When Nb_6 on clean Si(100)-p(2×2) with buckled dimers (unreacted with the surface) is calculated with HSE06+D3(BJ)//r2SCAN+rVV10 (remark: the same calculation in r2SCAN+rVV10 missed its lab check; an atom lies within the surface; rests on an intact structure that is metastable against reacting with the surface; the flat form isn't level), the E(heaped or upright) − E(flat-lying) is 0.25 eV.
We ran HSE06 (partly with r2SCAN force constants) + T-matrix and Boltzmann transport on a boron substitutional on indium in bixbyite indium oxide (Ia-3) (C2-symmetric In site, charge +2, B relaxed off the site, no free-carrier scattering, 1e20 defects/cm³, 300 K, relaxation-time approximation) (remark: the same calculation in r2SCAN missed its lab check on dopants that give free carriers; the defect's scattering is probably a little low) and found that its upper cutoff frequency for 50% of the cumulative phonon thermal conductivity is 1.2 THz and its phonon mean free path (MFP) at which cumulative κ reaches 50% of the total is 180 nm.
When the Mo-O hydrolysis step in acidic wet etching of MoO3 (modeled by the MoO2(OH)-OMoO2OH cluster) with aqueous H3O⁺ (4 further explicit waters, etchant at 1 mol/L, hydrolysis) is calculated with ωB97M-V/C-PCM//B3LYP-D4 (remark: this method missed its lab check; the metal has fewer neighbors than in many solids, so may react far more easily than its film; the metal may hold too few waters; ωB97M-V's barriers on metals are below measured ones; forms with a further bridge, which can be much lower, were left out), the Δ‡G at 25 °C (greatest increase from the reactants or any preceding local minimum) is 31.3 kJ mol⁻¹ and the log10 of the pseudo-first-order Eyring rate constant per bond in s⁻¹ at 25 °C and 1 mol/L etchant is 7.3.
When the reaction PH2C(CH3)3(g) → PHC(CH3)3* + H* (dissociative adsorption; PHC(CH3)3 goes to the Ga atom and H to the P atom) at two bonded surface atoms (bare Ga and bare P) on clean GaP(110) (1.25 nm² cell) is calculated with RPBE//r2SCAN+rVV10 (remark: r2SCAN+rVV10 missed its lab check on barriers), the activation energy E_a measured from the adsorbed state is 1.22 eV, the TS energy relative to isolated reactants is 0.92 eV and the energy barrier in the reverse direction is 0.92 eV.
We ran HISS on C replacing Si near the SiO2/4H-SiC interfaces on both polar faces (model 3) (4.1 Å into the amorphous SiO2 from interface 1, the Si face, (0001), of 4H-SiC against SiO2, at a site bonded to 4 O) (remark: one site in one model; one charge is only metastable; includes a wider rearrangement of the stack; the same calculation in HSE06 missed its lab check) and found that its +1/0 trap level above the valence band edge of 4H-SiC is -0.93 eV.
When an O atom (bonded to 3 Ga; 3.93 Å from the defect) at an O vacancy (charge 0; the missing O was bonded to 2 Ga; nearest metals Ga at 1.4 Å, Ga at 1.6 Å, Ga at 2.7 Å, Ga at 3.6 Å and Ga at 3.6 Å) in amorphous Ga2O3 is calculated with DFT-r2SCAN (remark: such values missed their lab check; a learned potential made the glass), the C_Q(¹⁷O) is 5.19 MHz and the asymmetry parameter of the nuclear quadrupole interaction is 0.11.
We ran DFT-HSE06 on an In vacancy near the interface of Al2O3 on cation-terminated In0.5Ga0.5As(001) (9.3 Å into the In0.5Ga0.5As from interface 2, the lower cation-terminated (001) face of In0.5Ga0.5As against Al2O3, at a site bonded to 4 As) (remark: one site in one model; this method missed its lab check) and found that its isotropic As-75 hyperfine coupling constant of the atom with the largest spin density, charge state -2 is 324.8 MHz.
We ran DFT-r2SCAN on CdTe (cadmium telluride) (F-43m) (in shear on (110) along [001], other stresses relaxed) and found that its strain perpendicular to the slip plane at a shear strain of 1.4% is 0.0 %, its strain perpendicular to the slip plane at a shear strain of 3.5% is 0.0 %, its strain perpendicular to the slip plane at a shear strain of 7% is 0.0 %, its strain perpendicular to the slip plane at a shear strain of 10.5% is 0.1 %, its strain perpendicular to the slip plane at a shear strain of 14% is 0.1 % and its strain perpendicular to the slip plane at a shear strain of 17.5% is 0.4 %.
We ran harmonic transition-state theory on RPBE//rev-vdW-DF2 on the elementary step RuH2(PF3)4* ⟶ RuH2(PF3)3* + PF3* on RuAl(100) (Al termination) precovered with 1.9 CH3CH(CH2)CH3/nm² (1.61 nm² cell) (remark: an adsorbed state may be short-lived; may be too fast, as any rise to the separated fragments isn't counted; further bonds break past the saddle; the reactant is unbound in this method, so this means little) and found that its log10 k_f(200 °C) in s⁻¹ is 4.3, its log10 k_f(300 °C) in s⁻¹ is 5.9 and its log10 k_f(400 °C) in s⁻¹ is 7.0.
When a regular Si-O bond near the interface of SiO2-covered GaN(1-100) (1.3 Å into the amorphous SiO2 from interface 1, total charge 0, reaction: among the atoms of Si-O + a free H atom, a step that forms O-H) is calculated with r2SCAN+rVV10 (remark: one path at one site in one model; not checked against measurements), the E_IS relative to neutral site + free H atom is -0.08 eV.
When an erbium substitutional on lithium in trigonal lithium niobate is calculated with DFT-r2SCAN, the r_min(Er–O), charge state q = +2 is 2.14 angstrom, the displacement of Er from the lattice site in charge state +2 is 0.27 angstrom, the r_min(Er–O), charge state q = +1 is 2.11 angstrom and the displacement of Er from the lattice site in charge state +1 is 0.29 angstrom.
When a tin substitutional on silicon in IrSi (iridium monosilicide) (Pnma) (rich limits set by the pure elements or spontaneous vacancies, ignoring other compounds) is calculated with optB86b-vdW on r2SCAN geometries (remark: not checked against measurements), the solution energy of Sn under Ir-rich conditions, relative to bulk Sn is 0.07 eV and the solution energy of Sn under Si-rich conditions, relative to bulk Sn is 1.37 eV.